First-principles data

TASK run on AuSb3O6 (P2/m) finished: directional harmonic mean hole mass ⟨1/mh*⟩⁻¹ = 1.388 m_e
r²SCAN+D3(BJ) run on C4H2N10O7 (Pc), at 3 GPa finished: directional harmonic mean hole mass ⟨1/mh*⟩⁻¹ = 2.695 m_e
PBEsol run on Cd8Mg2SeSTe8 (#1), pressure: 3 GPa finished: directional harmonic mean hole mass ⟨1/mh*⟩⁻¹ = 0.214 m_e
r2SCAN run on Y4Ag4Se3STe4 (#6) finished: directional harmonic mean hole mass ⟨1/mh*⟩⁻¹ = 0.845 m_e
HLE16 run on Sn6H14O5 (C2), at 3 GPa finished: directional harmonic mean hole mass ⟨1/mh*⟩⁻¹ = 1.725 m_e
MS2 run on sodium metagallate (#166) (remark: doubtful) finished: directional harmonic mean hole mass ⟨1/mh*⟩⁻¹ = 1.262 m_e
HSE06 run on Rb2TaSBr5 (#107) (remark: doubtful) finished: directional harmonic mean hole mass ⟨1/mh*⟩⁻¹ = 1.395 m_e
PBEsol+D3(BJ) run on C2H2N6O4 (P21/c), at 4 GPa (remark: doubtful) finished: directional harmonic mean hole mass ⟨1/mh*⟩⁻¹ = 5.542 m_e
r²SCAN+D3(BJ) run on C15H10O2 (#2) finished: directional harmonic mean hole mass ⟨1/mh*⟩⁻¹ = 2.278 m_e
PBEsol run on orthorhombic perovskite lead(II) zirconate (#55) (remark: doubtful) finished: directional harmonic mean hole mass ⟨1/mh*⟩⁻¹ = 0.662 m_e
PBEsol run on Pb2FeH6 (#225) finished: directional harmonic mean hole mass ⟨1/mh*⟩⁻¹ = 0.652 m_e, Hill-averaged shear modulus GH = 11.61 GPa, Hill-averaged Young's modulus = 32.65 GPa, elastic stiffness coefficient c11 = 101.9 GPa, elastic stiffness coefficient c12 = 36.50 GPa
LDA run on Pb5S2SeTe2 (#107) finished: directional harmonic mean hole mass ⟨1/mh*⟩⁻¹ = 0.304 m_e
r2SCAN run on Ge2SnO4 (#12) finished: directional harmonic mean hole mass ⟨1/mh*⟩⁻¹ = 1.004 m_e
r2SCAN run on beta-magnesium molybdate (#12), +1.5% [100] uniaxial strain (remark: doubtful) finished: directional harmonic mean hole mass ⟨1/mh*⟩⁻¹ = 2.922 m_e
r²SCAN+D3(BJ) run on elemental sulfur (#15), pressure: 2 GPa finished: directional harmonic mean hole mass ⟨1/mh*⟩⁻¹ = 1.466 m_e
r2SCAN run on Ca2TiSe4 (#65) finished: directional harmonic mean hole mass ⟨1/mh*⟩⁻¹ = 0.349 m_e, median energy of optical excitations = 3.442 eV